Calculated properties

1. BiSF [#62]: r2SCAN+rVV10 rms vibrational amplitude of bismuth along a single axis at T = 298 K 0.112 Å, rms vibrational amplitude of sulfur along a single axis at T = 298 K 0.093 Å, rms vibrational amplitude of fluorine along a single axis at T = 298 K 0.116 Å
2. Cs2Zr(IO3)6 [#148], temp. 300 K: r2SCAN κph 1.0 W/(m·K), lattice thermal conductivity without isotope scattering 1.0 W/(m·K), κ_lat (grain size 100 nm) 0.88 W/(m·K), lattice contribution to the thermal diffusivity 0.55 mm²/s, volumetric heat capacity at constant volume 1.84 MJ/(m³ K), heat-capacity-weighted anharmonic linewidth (% of frequency) 3.8
3. GaAlSb2 (gallium aluminum antimonide) [#160], temp. 300 K: r2SCAN+rVV10 κph ∥ a 41 W/(m·K), lattice thermal conductivity along [010] 41 W/(m·K), c-axis phonon thermal conductivity kph 38 W/(m·K)
4. SrHfV2O8 (strontium hafnium vanadium oxide) [#12], conduction-band electrons: r2SCAN+SOC maximum S²σ/τ at 300 K 6.0 ×10¹⁰ W/(m K² s), maximum S²σ/τ at 600 K 13 ×10¹⁰ W/(m K² s), maximum S²σ/τ at 900 K 17 ×10¹⁰ W/(m K² s)
5. KFe2Mo2O10H3 [#12]: r2SCAN+U and HSE06 (remark: has imaginary modes) electronic dielectric constant 3.28, refraction index 1.81, birefringence magnitude 0.103, electronic zero-frequency reflectivity R(0) 0.083, optical polarizability 23.0 Å³ per formula unit, largest ωLO among the polar modes 3585 cm-1
6. KCuO2 (potassium copper oxide) [#63]: r2SCAN electronic dielectric constant 3.68, lattice contribution to the permittivity ε_latt 2.38, refraction index 1.92, birefringence magnitude 0.927, electronic zero-frequency reflectivity R(0) 0.099, optical polarizability 7.78 Å³ per formula unit
7. CH10AlFN2O6P2 [#63]: r2SCAN and r2SCAN+rVV10 largest ωLO among the polar modes 3276 cm-1
8. LaYO2Te [#107]: r2SCAN specific heat capacity at constant volume cV (T = 298 K) 0.281 J/(g K)
9. YbTaO4 [P2/c], at 300 K: r2SCAN grain-interior phonon thermal conductivity parallel to a at 100 nm grain size 4.8 W/(m·K), intragrain lattice thermal conductivity along b for a grain size of 100 nm 3.3 W/(m·K), κL along c in a single 100 nm grain 5.1 W/(m·K)
10. CrMo2Se2S4 [#160]: r2SCAN+rVV10 mean atomic volume 18.7 A^3/atom
11. Ag2InAsS4 [#1]: r2SCAN (remark: signs depend on the cell's orientation) electro-optical coefficient r11 11.3 pm/V, electro-optical coefficient r32 7.01 pm/V, electro-optical coefficient r43 6.62 pm/V, electro-optical coefficient r31 5.63 pm/V, electro-optical coefficient r12 5.08 pm/V, electro-optical coefficient r53 4.93 pm/V
12. intermetallic Nb2Ru3Sn2 [#160]: r2SCAN (remark: signs depend on the cell's orientation) piezoelectric coefficient d15 4.6 pC/N, piezoelectric coefficient d22 7.6 pC/N, piezoelectric coefficient d31 2.1 pC/N, piezoelectric coefficient d33 -3.8 pC/N
13. Hg2Ge2AsP3 [#5], temp. 300 K: r2SCAN κph ∥ a 1.9 W/(m·K), lattice thermal conductivity along [010] 1.9 W/(m·K), c-axis phonon thermal conductivity kph 2.0 W/(m·K)
14. chalcopyrite AgGaS2 [I-42d]: r2SCAN √⟨u_c²⟩ of Ag at 298 K 0.176 Å, r.m.s. amplitude of thermal vibration of Ag transverse to the c-axis at T = 298 K 0.162 Å, √⟨u_c²⟩ of Ga at 298 K 0.105 Å, r.m.s. amplitude of thermal vibration of Ga transverse to the c-axis at T = 298 K 0.104 Å, √⟨u_c²⟩ of S at 298 K 0.121 Å, r.m.s. amplitude of thermal vibration of S transverse to the c-axis at T = 298 K 0.108 Å
15. GaTeF [#58]: r2SCAN+rVV10 specific heat capacity at constant volume cV (T = 298 K) 0.316 J/(g K)
16. ThSe2 [Pnma], holes: r2SCAN+SOC (remark: The undoped crystal's own electrons and holes change the coefficient by 10 μV/K or more up to 10¹⁸ per cm³ at 900 K, and the second set's often at heavier doping and lower temperature too. Those values hang on the gap, and on giving electrons and holes the same relaxation time. r2SCAN usually makes a gap too narrow. HSE06 gives these bands a gap of 1.03 eV) S at carrier concentration 1e+18 cm⁻³ and T = 900 K 411 μV/K, S at carrier concentration 1e+19 cm⁻³ and T = 900 K 455 μV/K, S at carrier concentration 1e+20 cm⁻³ and T = 900 K 274 μV/K, S at carrier concentration 1e+21 cm⁻³ and T = 900 K 116 μV/K
17. CuFeCr4Se8 (copper iron chromium selenide) [#216]: r2SCAN (remark: without LO-TO splitting) ω_max(Γ) 285 cm-1
18. AgAlTe2 (silver aluminum telluride) [#122]: r2SCAN one-dimensional √⟨u²⟩ for Al at 0 K 5.5 pm, one-dimensional √⟨u²⟩ for Al at 300 K 11.7 pm, one-dimensional √⟨u²⟩ for Ag at 0 K 5.3 pm, one-dimensional √⟨u²⟩ for Ag at 300 K 17.2 pm, one-dimensional √⟨u²⟩ for Te at 0 K 4.2 pm, one-dimensional √⟨u²⟩ for Te at 300 K 12.2 pm
19. BaTi2O5 [C2]: r2SCAN C44 94.3 GPa, C55 76.6 GPa, C66 86.8 GPa, C15 13.3 GPa, C25 -11.4 GPa, C35 -1.3 GPa
20. BaBi2O6 (barium bismuth oxide) [#70], conduction-band electrons: r2SCAN+SOC maximum S²σ/τ at 300 K 2.7 ×10¹⁰ W/(m K² s), maximum S²σ/τ at 600 K 7.3 ×10¹⁰ W/(m K² s), maximum S²σ/τ at 900 K 13 ×10¹⁰ W/(m K² s)
21. intermetallic TaRh2 [#62], temp. 300 K: r2SCAN (remark: metallic, and in good metals electrons carry most of the heat; the lattice part leaves out scattering by electrons, so may be too high) κph ∥ a 5.0 W/(m·K), lattice thermal conductivity along [010] 2.9 W/(m·K), c-axis phonon thermal conductivity kph 3.8 W/(m·K)
22. CaFeTeO6 [#149]: r2SCAN+U (remark: Force constants that were fitted to randomly displaced supercells do give a clearly imaginary mode, which these waves may have missed) phonon contribution to the Helmholtz free energy (T = 50 K) 71 meV/atom, phonon contribution to the Helmholtz free energy (T = 100 K) 69 meV/atom, phonon contribution to the Helmholtz free energy (T = 200 K) 61 meV/atom, phonon contribution to the Helmholtz free energy (T = 298 K) 46 meV/atom, phonon contribution to the Helmholtz free energy (T = 600 K) -35 meV/atom, phonon contribution to the Helmholtz free energy (T = 1000 K) -197 meV/atom
23. RbCuMnTe2 [I-4m2]: r2SCAN+rVV10 phonon contribution to the Helmholtz free energy (T = 50 K) 18 meV/atom, phonon contribution to the Helmholtz free energy (T = 100 K) 10 meV/atom, phonon contribution to the Helmholtz free energy (T = 200 K) -21 meV/atom, phonon contribution to the Helmholtz free energy (T = 298 K) -63 meV/atom, phonon contribution to the Helmholtz free energy (T = 600 K) -236 meV/atom, phonon contribution to the Helmholtz free energy (T = 1000 K) -526 meV/atom
24. LiBeN (lithium beryllium nitride) [#14], temp. 300 K: r2SCAN median mean free path of heat carriers 28 nm, median vg of heat-carrying phonons 5.4 km/s, median lifetime of the phonons responsible for heat conduction 4.2 ps
25. Ca4BiSbS [#107], holes in the valence band: HSE06+SOC maximum S²σ/τ at 300 K 3.2 ×10¹⁰ W/(m K² s), maximum S²σ/τ at 600 K 9.7 ×10¹⁰ W/(m K² s), maximum S²σ/τ at 900 K 17 ×10¹⁰ W/(m K² s)
26. MgGaAlTeSe3 [#1]: r2SCAN+rVV10 and r2SCAN (remark: signs depend on the cell's orientation) piezoelectric stress constant (e11) 0.04 C/m2, piezoelectric stress constant (e12) 0.01 C/m2, piezoelectric stress constant (e13) 0.03 C/m2, piezoelectric stress constant (e14) -0.11 C/m2, piezoelectric stress constant (e15) 0.02 C/m2, piezoelectric stress constant (e16) 0.00 C/m2
27. ScGeTaO6 [P42nm], at 300 K: r2SCAN κph 11 W/(m·K), lattice thermal conductivity without isotope scattering 11 W/(m·K), κ_lat (grain size 100 nm) 6.4 W/(m·K), lattice contribution to the thermal diffusivity 3.8 mm²/s, volumetric heat capacity at constant volume 2.77 MJ/(m³ K), heat-capacity-weighted anharmonic linewidth (% of frequency) 1.8
28. Ag4P2S7 [#15], holes in the valence band: HSE06+SOC S at carrier concentration 1e+18 cm⁻³ and T = 300 K 598 μV/K, S at carrier concentration 1e+19 cm⁻³ and T = 300 K 400 μV/K, S at carrier concentration 1e+20 cm⁻³ and T = 300 K 208 μV/K, S at carrier concentration 1e+21 cm⁻³ and T = 300 K 51 μV/K
29. CuAlSeS [#24]: r2SCAN rms vibrational amplitude of copper along a single axis at T = 298 K 0.126 Å, rms vibrational amplitude of aluminum along a single axis at T = 298 K 0.092 Å, rms vibrational amplitude of selenium along a single axis at T = 298 K 0.092 Å, rms vibrational amplitude of sulfur along a single axis at T = 298 K 0.091 Å
30. Pb2CdO2Cl2 [#12], temp. 300 K: r2SCAN+rVV10 median mean free path of heat carriers 20 nm, median vg of heat-carrying phonons 1.5 km/s, median lifetime of the phonons responsible for heat conduction 12 ps
31. MgNi6Si6 (magnesium nickel silicide) [#191]: r2SCAN calculated E_gap 0.00 eV
32. CuRhSnS4 (copper rhodium tin sulfide) [#74]: r2SCAN mean atomic volume 18.7 A^3/atom